Computed values

[HSE06] Ru5Rh in R32: density of states N(E) averaged over approximately EF ± 0.2 eV = 0.737 states/eV per atom